First-principles data

Calculations on RuCuAl2 (P4/mmm) with DFT (LDA) yield a DOS near EF (about ±0.2 eV) of 0.297 states/eV per atom and an average electron speed at the Fermi level of 6.556 10⁵ m/s.
Calculations on A15 Nb3Sn (Pm-3n) (+3% biaxial strain in the (001) plane) with LDA (VWN) yield a DOS near EF (about ±0.2 eV) of 1.243 states/eV per atom.